DFT results

crystal & functional & remark & specific resistance [fΩ m²] & mean probability of electron backscattering at the interface [%] & area-normalised Landauer conductance, G/A [×10¹⁵ S/m²] \\
\hline
Σ13 CSL boundary in fcc Cu (symmetric tilt, (320) plane, [001] axis) & PBEsol + Landauer transport & the same calculation in r2SCAN missed its lab check & 0.116 & 11.9 & 1.027 \\